Simulation summary

| formula | symmetry | case | functional | remark | result |
|---|---|---|---|---|---|
| RuBa$_{3}$NaO$_{6}$ | R-3c, No. 167 | 300 K | r²SCAN | - | grain-interior phonon thermal conductivity parallel to a at 100 nm grain size 2.5 W/mK; single-grain lattice thermal conductivity κ$_{l}$ (b axis, 100 nm grain) 2.5 W/mK; c-axis lattice thermal conductivity of a single 100 nm grain 2.9 W/mK |
| Cu3(AsO4)2 | P-1 | - | r²SCAN | without LO-TO splitting | highest-frequency Γ mode without LO–TO splitting 867 cm⁻¹ |
| PdLi$_{2}$H$_{2}$ | I4/mmm, No. 139 | - | r²SCAN | - | frequency-pressure slope of the highest phonon mode 16.9 cm-1/GPa; Grüneisen parameter of the highest-frequency mode 0.44; minimum phonon Gruneisen parameter with a low-frequency cutoff of 50 cm-1 0.23; elastic bulk modulus 47 GPa |
| Tb(HCO$_{2}$)$_{3}$ | R3m, No. 160 | - | r²SCAN | - | Tb c-axis RMS displacement at 298 K 0.071 Å; rms vibrational amplitude of terbium in a direction perpendicular to c at 298 K 0.073 Å; H c-axis RMS displacement at 298 K 0.114 Å; rms vibrational amplitude of hydrogen in a direction perpendicular to c at 298 K 0.228 Å; C c-axis RMS displacement at 298 K 0.084 Å; rms vibrational amplitude of carbon in a direction perpendicular to c at 298 K 0.108 Å |
| AgCoIrF6 | P-31c | - | r2SCAN+U | - | square root of the per-axis mean-square displacement (MSD) of Ag at 0 K 0.046 Å; square root of the per-axis mean-square displacement (MSD) of Co at 0 K 0.047 Å; square root of the per-axis mean-square displacement (MSD) of Ir at 0 K 0.034 Å; square root of the per-axis mean-square displacement (MSD) of F at 0 K 0.066 Å |
| PdBaO$_{3}$ | P6$_{3}$cm, No. 185 | - | r²SCAN | - | electronic part of the relative permittivity (ε$_{el}$) 5.36; ionic dielectric constant ε$_{ion}$ 8.95; refractive index (RI) 2.31; birefringence 0.721; sub-bandgap reflectance 0.157; electronic part of the polarisability (α$_{el}$) 10.6 Å³ per formula unit |
| MgLa$_{2}$GeO$_{6}$ | R-3, No. 148 | - | r²SCAN | - | NLO coefficient d$_{powder}$ 0.00 pm/V; maximum second-order NLO coefficient d for co-polarized fundamental and SH waves 0.00 pm/V |
| Cr$_{3}$AlMn$_{2}$S$_{8}$ | R-3m, No. 166 | - | r2SCAN and HSE06 | - | frequency ω of the strongest infrared-active mode 324 cm⁻¹; intensity of the strongest IR band 1159 km/mol; total IR intensity 4705 km/mol; highest infrared-active longitudinal optical mode frequency 409 cm⁻¹ |